interstitial O defect in the near-interface region of an amorphous Al2O3/bixbyite In2O3(001) stack, 1.9 Å into the amorphous Al2O3 from interface 2, bonded to 2 Al + 1 In at charge +2, bonded to 4 Al at charge -2 / TASK (remark: one site in one model; one charge is only metastable; the glass itself may hold the carrier; the defect moves or rebonds away from this site; its depth differs with its charge; the same calculation in HSE06 missed its lab check) / thermodynamic charge transition level ε(+1/0) above the valence-band maximum of bixbyite In2O3: 0.10 eV